Computed values

In3P2As in I-4m2 / r2SCAN meta-GGA / crystal density 5.003 g cm⁻³ / average distance from each atom to its closest neighbor 2.577 angstrom / a-axis length 4.225 angstrom / c-axis lattice parameter 17.90 angstrom / average In-site bond length (4 nearest neighbors) 2.586 angstrom
HfTiZrPd intermetallic in P4mm / r2SCAN meta-GGA / crystal density 9.286 g cm⁻³ / average distance from each atom to its closest neighbor 2.835 angstrom / a-axis length 3.215 angstrom / c-axis lattice parameter 7.337 angstrom / average Zr-site bond length (14 nearest neighbors) 3.185 angstrom
Al2ZnGeN4 in I-4 / HSE06 hybrid DFT / crystal density 4.754 g cm⁻³ / average distance from each atom to its closest neighbor 1.895 angstrom / a-axis length 4.418 angstrom / c-axis lattice parameter 8.877 angstrom / average Al-site bond length (4 nearest neighbors) 1.888 angstrom
GeC in R3m / r2SCAN meta-GGA / crystal density 5.902 g cm⁻³ / average distance from each atom to its closest neighbor 1.977 angstrom / a-axis length 3.227 angstrom / c-axis lattice parameter 55.46 angstrom / average Ge-site bond length (4 nearest neighbors) 1.978 angstrom
ordered In0.2Ga0.6Al0.2P in Cm / r2SCAN meta-GGA / crystal density 3.939 g cm⁻³ / average distance from each atom to its closest neighbor 2.378 angstrom / a-axis length 20.38 angstrom / unit-cell parameter b 3.916 angstrom / c-axis lattice parameter 5.554 angstrom / lattice angle β of the conventional cell 105.8 deg
ordered KTlSe0.5S1.5 in Fmm2 / r2SCAN meta-GGA / crystal density 5.042 g cm⁻³ / average distance from each atom to its closest neighbor 2.793 angstrom / a-axis length 6.975 angstrom / unit-cell parameter b 11.23 angstrom / c-axis lattice parameter 11.14 angstrom / mean separation ⟨d⟩ between selenium and its 2 closest neighbors 2.680 angstrom
HfPtS2Se2 in C2/m / r2SCAN+rVV10 / crystal density 7.467 g cm⁻³ / average distance from each atom to its closest neighbor 2.481 angstrom / a-axis length 12.84 angstrom / unit-cell parameter b 3.662 angstrom / c-axis lattice parameter 6.089 angstrom / lattice angle β of the conventional cell 112.3 deg
Mg2ThS4 (magnesium thorium sulfide) in Cmmm / r2SCAN meta-GGA / crystal density 4.237 g cm⁻³ / average distance from each atom to its closest neighbor 2.718 angstrom / a-axis length 7.432 angstrom / unit-cell parameter b 10.82 angstrom / c-axis lattice parameter 3.984 angstrom / average Mg-site bond length (6 nearest neighbors) 2.718 angstrom
ZnIn2SiP4 in I-42m / HSE06 hybrid DFT / crystal density 4.169 g cm⁻³ / average distance from each atom to its closest neighbor 2.354 angstrom / a-axis length 5.646 angstrom / c-axis lattice parameter 11.17 angstrom / average In-site bond length (4 nearest neighbors) 2.529 angstrom
Y4Ti4SiGe3 in I4mm / r2SCAN meta-GGA / crystal density 5.253 g cm⁻³ / average distance from each atom to its closest neighbor 2.802 angstrom / a-axis length 5.731 angstrom / c-axis lattice parameter 15.27 angstrom / mean separation ⟨d⟩ between germanium and its 9 closest neighbors 2.893 angstrom / mean separation ⟨d⟩ between silicon and its 9 closest neighbors 2.878 angstrom
zinc-blende Si0.5Ge0.5 in F-43m, [110] axis strained uniaxially by +0.75% / r2SCAN meta-GGA / crystal density 3.908 g cm⁻³ / average distance from each atom to its closest neighbor 2.401 angstrom / shortest Si–neighbor distance in the first coordination shell 2.401 angstrom / longest Si bond length in the first coordination shell 2.407 angstrom / mean ε_trans -0.139 %
FeCo2In2Ga2 in Fmmm / r2SCAN meta-GGA (remark: doubtful) / crystal density 8.322 g cm⁻³ / average distance from each atom to its closest neighbor 2.570 angstrom / a-axis length 6.092 angstrom / unit-cell parameter b 8.279 angstrom / c-axis lattice parameter 8.590 angstrom / mean separation ⟨d⟩ between indium and its 6 closest neighbors 2.612 angstrom
Zr2PdSb3 (zirconium palladium antimonide) in P-4m2 / r2SCAN meta-GGA / crystal density 8.031 g cm⁻³ / average distance from each atom to its closest neighbor 2.913 angstrom / a-axis length 3.954 angstrom / c-axis lattice parameter 8.652 angstrom / average Pd-site bond length (8 nearest neighbors) 2.903 angstrom
Ba2Pd intermetallic in I4/mmm / r2SCAN meta-GGA / crystal density 5.238 g cm⁻³ / average distance from each atom to its closest neighbor 3.346 angstrom / a-axis length 3.951 angstrom / c-axis lattice parameter 15.48 angstrom / average Ba-site bond length (9 nearest neighbors) 3.652 angstrom
CaAl2C2 (calcium aluminum carbide) in P-3m1 / r2SCAN meta-GGA / crystal density 3.025 g cm⁻³ / average distance from each atom to its closest neighbor 2.182 angstrom / a-axis length 3.461 angstrom / c-axis lattice parameter 6.249 angstrom / average Ca-site bond length (18 nearest neighbors) 3.062 angstrom
AuInSe2 (gold indium selenide) in R-3m / HSE06 hybrid DFT / crystal density 7.041 g cm⁻³ / average distance from each atom to its closest neighbor 2.493 angstrom / a-axis length 4.089 angstrom / c-axis lattice parameter 22.95 angstrom / average In-site bond length (6 nearest neighbors) 2.754 angstrom
NaAgTe in P63/mmc / GGA-PBEsol / crystal density 5.591 g cm⁻³ / average distance from each atom to its closest neighbor 2.941 angstrom / a-axis length 4.718 angstrom / c-axis lattice parameter 7.962 angstrom / average Na-site bond length (12 nearest neighbors) 3.374 angstrom
TiV2C (titanium vanadium carbide) in Cmcm / r2SCAN meta-GGA / crystal density 5.865 g cm⁻³ / average distance from each atom to its closest neighbor 2.217 angstrom / a-axis length 3.067 angstrom / unit-cell parameter b 8.722 angstrom / c-axis lattice parameter 6.848 angstrom / average Ti-site bond length (15 nearest neighbors) 2.734 angstrom
TaCoNiCu intermetallic in Pmmm / r2SCAN meta-GGA / crystal density 12.22 g cm⁻³ / average distance from each atom to its closest neighbor 2.516 angstrom / a-axis length 3.408 angstrom / unit-cell parameter b 3.702 angstrom / c-axis lattice parameter 3.899 angstrom / average Co-site bond length (12 nearest neighbors) 2.598 angstrom
SrAu2GaSn intermetallic in Imm2 / GGA-PBEsol / crystal density 9.906 g cm⁻³ / average distance from each atom to its closest neighbor 2.731 angstrom / a-axis length 4.335 angstrom / unit-cell parameter b 4.396 angstrom / c-axis lattice parameter 11.79 angstrom / mean first-shell distance at the Au site 2.882 angstrom
Ag2In3Sn in Fmm2 / r2SCAN meta-GGA / crystal density 8.304 g cm⁻³ / mean separation ⟨d⟩ between indium and its 15 closest neighbors 3.383 angstrom / mean separation ⟨d⟩ between tin and its 15 closest neighbors 3.384 angstrom
Sc2RuAg2 intermetallic in I4/mmm / r2SCAN meta-GGA / crystal density 7.623 g cm⁻³ / average distance from each atom to its closest neighbor 2.806 angstrom / a-axis length 3.322 angstrom / c-axis lattice parameter 16.06 angstrom / average Ag-site bond length (14 nearest neighbors) 3.055 angstrom
CaCo2SiGa in I4mm / r2SCAN meta-GGA / crystal density 5.459 g cm⁻³ / average distance from each atom to its closest neighbor 2.420 angstrom / a-axis length 3.945 angstrom / c-axis lattice parameter 9.997 angstrom / average Ga-site bond length (4 nearest neighbors) 2.345 angstrom
Ca2Zn3SSe4 in R3m / r2SCAN meta-GGA / crystal density 3.940 g cm⁻³ / average distance from each atom to its closest neighbor 2.513 angstrom / a-axis length 4.135 angstrom / c-axis lattice parameter 53.31 angstrom / average Ca-site bond length (4 nearest neighbors) 2.761 angstrom